Q: What does r²SCAN+rVV10//rev-vdW-DF2 give for Al(C2H5)F2 surface species on a Ni2Al3(10-11) slab with aluminum termination (remark: the same calculation in rev-vdW-DF2 missed its lab check)?
A: The adsorption energy E_ads (negative = bound) is -2.61 eV and the formation energy relative to Al(s), CH4(g), HF(g) and H2(g) is -3.73 eV.

Q: What does RPBE-D3//r²SCAN+rVV10 give for SiHCl3 on hydroxylated rutile SnO2(110) (4.7 terminal OH, 4.7 bridging OH per nm²) (adsorbed as the whole molecule, 0.78 per square nanometre) (remark: not checked against measurements; depends on the slab's thickness)?
A: The adsorption energy (negative if bound) is -0.42 eV.

Task: estimate the ωB97M-V//r²SCAN+rVV10 result for PH3 adsorbed on α-cristobalite SiO2(101) with 4.9 NH2 per nm² (coverage 0.61 per nm², intact) (remark: not checked against measurements; the surface is metastable, as it has a lower form).
Answer: adsorption energy (negative if bound) -0.31 eV

Q: What does r²SCAN+rVV10 in VASP give for SiMe3Cl adsorbed on AlN(10-10), with one NH2 on each top Al and one H on each top N (adsorbed as the whole molecule, 1.08 per square nanometre) (remark: not checked against measurements)?
A: The adsorption energy (negative if bound) is -0.44 eV.

Task: estimate the RPBE//rev-vdW-DF2 result for AlHCl2 adsorbed on Al/Cu-terminated η2-CuAl(001) (axes b < c < a) (remark: the same calculation in rev-vdW-DF2 missed its lab check).
Answer: adsorption energy E_ads (negative = bound) -1.30 eV and formation energy (reference species: Al(s), HCl(g), H2(g)) -2.93 eV

Task: estimate the r²SCAN+rVV10//rev-vdW-DF2 result for CH3CH2OH adsorbed on CH3-precovered Ru(0001) with 5.9 CH3 per nm² (surface cell area 1.02 nm²) (remark: the same calculation in rev-vdW-DF2 missed its lab check on clean surfaces).
Answer: adsorption energy E_ads (negative = bound) -0.56 eV

Task: estimate the r²SCAN+rVV10 result for HBr adsorbed on β-Si3N4(0001) with 6.0 Si-H and 6.0 NH per nm² (coverage 0.67 per nm², intact) (remark: not checked against measurements; at best metastable, as a reacted form is lower in r2SCAN+rVV10).
Answer: adsorption energy (negative if bound) -0.35 eV

Task: estimate the r²SCAN+rVV10//rev-vdW-DF2 result for ScCp2Cl adsorbed on Al/Sc-terminated Al3Sc(111) precovered with 6.9 Cl per nm² (surface cell area 2.03 nm²) (remark: the same calculation in rev-vdW-DF2 missed its lab check on clean surfaces; an adsorbed state may be short-lived).
Answer: adsorption energy E_ads (negative = bound) -1.18 eV and change in adsorption energy relative to the clean surface (positive = weaker binding) 0.23 eV

Q: What does RPBE-D3//r²SCAN+rVV10 give for SiMe2(NMe2)2 adsorbed on 4H-SiC(0001), with one H on each top Si atom (adsorbed as the whole molecule, 1.02 per square nanometre) (remark: not checked against measurements)?
A: The adsorption energy (negative if bound) is -0.45 eV.

Q: What does optB88-vdW//rev-vdW-DF2 give for SiCl4 adsorbed on Co/Si-terminated CoSi(100) precovered with 0.6 iPr-dad per nm² (1.56 nm² cell, iPr-dad: 1,4-diisopropyl-1,4-diazabutadiene) (remark: the same calculation in rev-vdW-DF2 missed its lab check on clean surfaces)?
A: The adsorption energy E_ads (negative = bound) is -0.82 eV.

Task: estimate the rev-vdW-DF2 result for Si3H8(ads) on Si-terminated t-WSi2(112) (F precoverage = 14.5 nm⁻²) (surface cell area 1.24 nm²) (remark: this method missed its lab check on clean surfaces; the surface itself rearranges; the layer rearranges into a lower form than its reference; the layer has a lower arrangement that the search missed; may include a further rebuilding of the surface).
Answer: adsorption energy E_ads (negative = bound) -0.38 eV and change in adsorption energy relative to the clean surface (positive = weaker binding) 0.17 eV

Q: What does r²SCAN+rVV10 give for HBr adsorbed on Br-terminated Si(100)-(2×1) with one Br per dimer atom (adsorbed as the whole molecule, 0.85 per square nanometre) (remark: not checked against measurements)?
A: The adsorption energy (negative if bound) is -0.21 eV.

Task: estimate the optB88-vdW//rev-vdW-DF2 result for CH3 adsorbed on Ir(211) precovered with 1.6 (EtCp) per nm² (1.82 nm² cell) (remark: the same calculation in rev-vdW-DF2 missed its lab check on clean surfaces).
Answer: adsorption energy E_ads (negative = bound) -2.51 eV

Q: What does optB88-vdW//rev-vdW-DF2 give for atomic I adsorbed on Si-terminated tetragonal MoSi2(112) precovered with 3.6 (Cp) per nm² (surface cell area 1.65 nm²) (remark: the same calculation in rev-vdW-DF2 missed its lab check on clean surfaces; the search may have missed a lower arrangement of the layer)?
A: The adsorption energy E_ads (negative = bound) is -2.16 eV.

Task: estimate the r²SCAN+rVV10 result for octafluorocyclobutane adsorbed on aminated monoclinic HfO2(001), with 3.8 bridging NH2 and 3.8 bridging OH per nm² (adsorbed as the whole molecule, 0.95 per square nanometre) (remark: not checked against measurements; the surface is metastable, as it has a lower form).
Answer: adsorption energy (negative if bound) -0.50 eV

Q: What does rev-vdW-DF2 give for SiHCl3 adsorbed on Si-terminated CoSi2(111) precovered with 3.4 (EtCp) per nm² (1.49 nm² cell) (remark: this method missed its lab check on clean surfaces; the layer has a lower arrangement that the search missed)?
A: The adsorption energy E_ads (negative = bound) is -0.42 eV.